{"compound": "AsCo2Cu2Sb", "space_group": "P4mm, no. 99", "system": "Cu_Sb⁰ defect, 24-atom supercell", "method": "DFT (PBE)", "D(E) averaged from about 0.4 eV below to about 0.4 eV above EF [states/eV per atom]": 0.653, "total magnetic moment per cell [μ_B]": 0.000, "largest on-site spin moment [μ_B]": 0.001}
{"compound": "PdPt3", "space_group": "Pm-3m", "system": "(111) surface, 11.4 Å film", "method": "LDA (VWN)", "remark": "doubtful: it includes the strain energy of another functional's geometry", "γ_surf [J/m²]": 2.1}